We ran r2SCAN+rVV10 on PrNdH2I4 [P-6m2] (remark: 4f levels left out) and found that its energy above the convex hull is 1 meV atom⁻¹, its volumetric mass density is 5.74 g/cm3 and its E_form (SOC) is -1.426 eV/atom. When CrMn2GeN [I4/mcm] is calculated with r2SCAN, the bulk elastic modulus is 100 GPa.